Computed values

1. Li2VF6 [P42/mnm], Pb substituting for Li, 1 in 8: PBEsol total spin moment per cell 5 μB, largest local spin magnetic moment μ_spin 1.097 μB